DFT results

thermal ALD of Ru on Ru(0001) from Ru(CH2CHCH2)2(cod), then O2, then CH3OH, doses: 10 Pa for 2 s then 100 Pa for 10 s then 100 Pa for 10 s, with 5 s purges, cod: 1,5-cyclooctadiene / a mean-field microkinetic model on optB88-vdW//rev-vdW-DF2 (worse than guessing on published processes) (remark: this model missed its lab check; the model has no sink for the precursor's carbon, so any that stays limits growth; self-limited growth; the cycles swing, perhaps falsely, and their mean is taken) / net per-cycle Ru growth at 300 °C: 0.69 atoms/nm²